Task: estimate the r²SCAN+rVV10 result for the 180° domain wall parallel to (101̄0) in AlN (wurtzite, P6_3mc) (IDB* zigzag inversion domain boundary, +3% biaxial strain perpendicular to the c axis) (remark: this method missed its lab check).
Answer: excess thickness due to the domain wall 4 pm

Task: estimate the r²SCAN+rVV10 result for the 180° domain wall parallel to (213̄0) in ZnO (wurtzite, P6_3mc) (kinked IDB*, kink spacing 2½ cells, migrating by kink motion, +2% biaxial strain perpendicular to the polar axis) (remark: this method missed its lab check).
Answer: excess thickness due to the domain wall 6 pm

Task: estimate the r²SCAN+rVV10 result for the 180° domain wall parallel to (213̄0) in GaN (wurtzite, P6_3mc) (kinked IDB*, kink spacing 2½ cells, migrating by kink motion) (remark: this method missed its lab check).
Answer: excess thickness due to the domain wall 5 pm